Computed values

spinel NiMn3O8 in P4_332 by r2SCAN+U (remark: the magnetic order is undecided) -> maximum on-site magnetic moment 2.68 μ_B, magnetic polarization J 0.82 T